Simulation summary

hexagonal Ti5Zr in P-6m2, ε = +3% along [11-20], all other strain components zero by PET-MAD-S 1.6 (machine-learned potential) -> strain energy 6.598 meV/atom, uniaxial normal stress (compression negative) 3.979 GPa